DFT results

* hydroxylated α-quartz SiO2(0001) (9.7 geminal silanols/nm²), ordered monolayer of the aminosilane C12H29NSi (O-H* + R-SiMe2(NMe2) → O-SiMe2R* + HNMe2, R = octyl), packing density 3.25 molecules/nm², 2 per supercell: rev-vdW-DF2 (remark: this kind of calculation missed its lab check; such changes were mostly too negative) work function change upon coating (vacuum level shift, no band bending) -1.41 eV
* bare Co(0001), ordered monolayer of the phosphonic acid C2H7O3P (R-PO(OH)2 → RPO3H* + ½ H2, R = ethyl), 3.17 molecules per nm², 1 per cell: r²SCAN+rVV10 on rev-vdW-DF2 geometries (remark: this kind of calculation missed its lab check; such changes were mostly too negative) change in work function after coating (Δφ) -1.59 eV
* clean alpha-Al2O3 (0001), ordered monolayer of the amine C6H7N (R-NH2 → RNH2*, R = phenyl), packing density 3.41 molecules/nm², 2 per supercell: r²SCAN+rVV10 on rev-vdW-DF2 geometries (remark: this kind of calculation missed its lab check; such changes were mostly too negative) work function change upon coating (vacuum level shift, no band bending) -1.82 eV
* adsorbate-free Cu(111) surface, ordered monolayer of the thiol C11H25NS (R-SH → RS* + ½ H2, R = 11-aminoundecyl), packing density 3.64 molecules/nm², 1 per supercell: optB88-vdW on rev-vdW-DF2 geometries (remark: this kind of calculation missed its lab check; without the metal adatoms that real thiolates bind; such changes were mostly too negative; noisy by about 0.05 eV) change in work function after coating (Δφ) -0.36 eV
* bare W(110), ordered monolayer of the thiol C6H6S (R-SH → RS* + ½ H2, R = phenyl), 4.72 molecules per nm², 2 per cell: r²SCAN+rVV10 on rev-vdW-DF2 geometries (remark: this kind of calculation missed its lab check; such changes were mostly too negative) change in work function after coating (Δφ) -2.15 eV
* Si(111) surface whose outermost atoms are each bonded to one terminal H, ordered monolayer of the alkyne C12H5F17 (Si-H* + R-C≡CH → Si-CH=CHR*, R = 1H,1H,2H,2H-perfluorodecyl), packing density 2.61 molecules/nm², 1 per supercell: optB88-vdW on rev-vdW-DF2 geometries (remark: this kind of calculation missed its lab check; such changes were mostly too negative) work function change upon coating (vacuum level shift, no band bending) 0.65 eV
* pristine (111) face of Cu2O, ordered monolayer of the phosphonic acid C6H6F9O3P (R-PO(OH)2 → RPO3H* + H*, R = 1H,1H,2H,2H-perfluorohexyl, H* on a surface anion), packing density 3.23 molecules/nm², 1 per supercell: rev-vdW-DF2 (remark: this kind of calculation missed its lab check; such changes were mostly too negative; a non-stoichiometric surface may be more stable; includes a rearrangement of the surface) work function change upon coating (vacuum level shift, no band bending) 0.61 eV
* adsorbate-free Mo(110) surface, ordered monolayer of the phosphonic acid C8H19O3P (R-PO(OH)2 → RPO3H* + ½ H2, R = octyl), packing density 3.58 molecules/nm², 1 per supercell: r²SCAN+rVV10 on rev-vdW-DF2 geometries (remark: this kind of calculation missed its lab check; such changes were mostly too negative) change in work function after coating (Δφ) -1.90 eV